Calculated properties

r²SCAN+rVV10 with HSE06 band edges predicts that the Au(111) [Fm$\bar{3}$m]/Sr$_{4}$As$_{2}$O(001) [I4/mmm] interface (remark: this method failed a lab check: a barrier's change between two metals on one substrate) has an electron barrier of 0.845 eV and a hole barrier of 0.903 eV. r²SCAN with HSE06 band edges gives Fe/SiGe(001) an electron barrier of 0.676 eV and a hole barrier of 0.358 eV. r²SCAN+rVV10 with HSE06 band edges gives the PtTe$_{2}$(0001) [P$\bar{3}$m1]/ZrO$_{2}$(111) [Fm$\bar{3}$m] interface (remark: this method failed a lab check: a barrier's change between two metals on one substrate) an electron barrier of 1.70 eV and a hole barrier of 3.30 eV. r²SCAN+rVV10 with HSE06 band edges predicts that a film of Au(111) on thortveitite-structured Y$_{2}$Si$_{2}$O$_{7}$(111) has an electron barrier of 3.36 eV. r²SCAN+rVV10 with HSE06 band edges gives P21/m TaSe3(001) on R-3m KLaTe2(10-14) (remark: this method failed a lab check: a barrier's change between two metals on one substrate) an electron barrier of 2.02 eV and a hole barrier of -0.0624 eV. r²SCAN+rVV10 with HSE06 band edges predicts that the La(0001) [P6$_{3}$/mmc]/ZnGeAs$_{2}$(101) [I$\bar{4}$2d] interface (remark: this method failed a lab check: a barrier's change between two metals on one substrate) has an electron barrier of 0.628 eV and a hole barrier of 0.393 eV. r²SCAN with HSE06 band edges predicts that Ba/ZnTe(110) (remark: this method failed a lab check: a barrier's change between two contacts on one III–V crystal; this method failed a lab check: a barrier's change between two nitrides or other such compounds on Si or Ge) has an electron barrier of 0.741 eV and a hole barrier of 1.22 eV. r²SCAN+rVV10 with HSE06 band edges predicts that Cmcm NiB(111) on Fm-3m LiF(100) (remark: this method failed a lab check: a barrier's change between two metals on one substrate) has an electron barrier of 7.18 eV and a hole barrier of 4.67 eV.